First-principles data

Calculations on MnNi$_{2}$Rh (P4/mmm, tetragonal) with r2SCAN meta-GGA yield a cell volume per atom of 12.1 Å³ per atom.
With r²SCAN+U, we obtain for Ba$_{2}$FeInO$_{6}$ (P4/mmm, tetragonal) a cell volume per atom of 13.7 Å³ per atom.